Computed values

At the r2SCAN level, Sc3Os2Si3 (Cmcm) shows a volume of 16.9 Å³ per atom.
At the r2SCAN level, K3PtO4 (Pnnm) (remark: the crystal is unstable) shows an energy to give off O2 of -0.37 eV per molecule.
According to r²SCAN+rVV10, the (112) surface of CdGa2Al2SiSb6 (I-42d) (remark: may be polar) has a surface energy of 0.78 J/m².
At the r2SCAN level, Cd2Rh2O7 (Fd-3m) shows a density of 7.05 g/cm³, an energy above competing phases of 26 meV/atom, a cohesive energy of 3.95 eV/atom and a states at Fermi level of 0.54 per eV per atom.
At the HSE06 level, CuGa2O2(AsO4) (C2/c) shows a computed band gap of 2.65 eV.
According to r2SCAN, lanthanum oxysulphate (C2/c) has a volume of 13.8 Å³ per atom.
At the r2SCAN level, CoMnN2 (I-42d) shows a shear modulus of 59 GPa and a Young's modulus of 157 GPa.
At the r²SCANh level, Bi3HfGe5BO18 (P1) shows an energy of formation of -1.90 eV per atom.